YScIrNi (space group F-43m) by DFT (PBEsol) -> electronic density of states near the Fermi level (within about 0.4 eV) 0.555 states/eV per atom
ScNi$_{6}$P$_{4}$ (space group P-6m2), neutral $\mathrm{Sc_{Ni}}$ defect (4-fold site), periodic cell with 33 atoms by DFT (PBEsol) -> electronic density of states near the Fermi level (within about 0.4 eV) 0.511 states/eV per atom
ZrTi2In5 (space group I4/mmm), neutral In vacancy (next to 6 In, 4 Ti and 2 Zr), 32-atom cell by DFT-LDA -> electronic density of states near the Fermi level (within about 0.4 eV) 0.687 states/eV per atom
Sr$_{4}$Zn (space group I4/mmm) by SG4 -> electronic density of states near the Fermi level (within about 0.4 eV) 1.107 states/eV per atom
Hf$_{3}$ZrMn$_{2}$ (space group P4/mmm), neutral $\mathrm{Vac_{Hf}}$ defect (4-fold site), periodic cell with 24 atoms by DFT-LDA -> electronic density of states near the Fermi level (within about 0.4 eV) 1.399 states/eV per atom, spin polarization ratio near the Fermi energy -19.04 %, total spin moment per cell 3.869 μB, largest local magnetic moment (spin contribution) 0.805 μB
BaRh$_{3}$Ge$_{2}$ (space group P6/mmm), $\mathrm{Y_{Ba}}$ defect, substituted fraction x = 1/6 by r2SCAN meta-GGA -> electronic density of states near the Fermi level (within about 0.4 eV) 0.339 states/eV per atom
SrRh4Si3 (space group P4/mmm), neutral Rh vacancy, 32-atom cell by DFT (PBEsol) -> electronic density of states near the Fermi level (within about 0.4 eV) 0.396 states/eV per atom
ScAg$_{8}$Zn$_{4}$ (space group C2/m), neutral $\mathrm{Vac_{Ag}}$ defect (12-fold site), periodic cell with 26 atoms by BLYP -> electronic density of states near the Fermi level (within about 0.4 eV) 0.452 states/eV per atom
Zr4Ti2NbN7 (space group R-3m) by DFT (PBEsol) -> electronic density of states near the Fermi level (within about 0.4 eV) 0.381 states/eV per atom
Pd$_{2}$In$_{3}$ (space group P-3m1), $\mathrm{Be_{Pd}}$ defect, substituted fraction x = 1/18 by r2SCAN+D3(BJ)-ATM -> electronic density of states near the Fermi level (within about 0.4 eV) 0.243 states/eV per atom
Lu$_{2}$NiGa (space group P4/mmm) by vdW-DF -> electronic density of states near the Fermi level (within about 0.4 eV) 0.546 states/eV per atom
Cr$_{5}$BSi$_{3}$ (space group P6$_{3}$/mcm), $\mathrm{Nb_{Cr}}$ defect (8-fold site), substituted fraction x = 1/20 by BEEF-vdW -> electronic density of states near the Fermi level (within about 0.4 eV) 0.920 states/eV per atom, spin polarization ratio near the Fermi energy -3.70 %, largest local magnetic moment (spin contribution) 0.704 μB